DFT results

We ran r2SCAN+rVV10 on cubic Y₂O₃ (spin-restricted) and found that its ρ is 5.05 g/cm3 and its cohesive energy (E_coh) is 7.35 eV atom⁻¹. When Y2O3 (bcc, Ia-3) is measured, the density is 5.03 g/cm³. When Y2O3 (cubic, Ia-3) is measured, the cohesive energy is 7.2726 eV per atom (0 K).